Calculated properties

Crystal, Space group, Functional, Result
TlNdP4O12, "P2_1/c, monoclinic", DFT (r2SCAN), field gradient Vzz (Tl) 7.21 ×10²¹ V/m²; field gradient's asymmetry (Tl) 0.90
ernstburkeite (C2H30MgO18S2), -, r2SCAN+rVV10, field gradient Vzz (S) -2.82 ×10²¹ V/m²; field gradient's asymmetry (S) 0.00; quadrupole coupling size (S) 4.73 MHz; highest NQR line (S) 2.37 MHz
ScCrTe4, Imma, r2SCAN+rVV10, field gradient Vzz (Sc) -1.77 ×10²¹ V/m²; field gradient's asymmetry (Sc) 0.86; quadrupole coupling size (Sc) 9.43 MHz; highest NQR line (Sc) 1.86 MHz; field gradient Vzz (Cr) -1.28 ×10²¹ V/m²; field gradient's asymmetry (Cr) 0.57
Hf6CO, "C2/m, monoclinic", DFT (r2SCAN), field gradient Vzz (C) -0.56 ×10²¹ V/m²; field gradient's asymmetry (C) 0.59; field gradient Vzz (O) -0.96 ×10²¹ V/m²; field gradient's asymmetry (O) 0.23; quadrupole coupling size (O) 0.594 MHz; highest NQR line (O) 0.176 MHz
BaNiIn4, "Cmcm, orthorhombic", DFT (r2SCAN), field gradient Vzz (Ba) 5.56 ×10²¹ V/m²; field gradient's asymmetry (Ba) 0.76; quadrupole coupling size (Ba) 31.7 MHz; highest NQR line (Ba) 17.3 MHz; field gradient Vzz (Ni) -0.82 ×10²¹ V/m²; field gradient's asymmetry (Ni) 0.18
NbFePd14, P4/mmm, DFT (r2SCAN), field gradient Vzz (Nb) -1.82 ×10²¹ V/m²; field gradient's asymmetry (Nb) 0.00; quadrupole coupling size (Nb) 14.1 MHz; highest NQR line (Nb) 2.35 MHz; field gradient Vzz (Fe) -2.47 ×10²¹ V/m²; field gradient's asymmetry (Fe) 0.00
La3Y3MgS8, "R-3m, rhombohedral", DFT (r2SCAN), field gradient Vzz (La) -4.75 ×10²¹ V/m²; field gradient's asymmetry (La) 0.22; quadrupole coupling size (La) 23.7 MHz; highest NQR line (La) 5.04 MHz; field gradient Vzz (Y) -1.37 ×10²¹ V/m²; field gradient's asymmetry (Y) 0.74
Mn2Pd3Pt3, "Pmmm, orthorhombic", DFT (r2SCAN), field gradient Vzz (Mn) -0.73 ×10²¹ V/m²; field gradient's asymmetry (Mn) 0.73; quadrupole coupling size (Mn) 5.80 MHz; highest NQR line (Mn) 1.60 MHz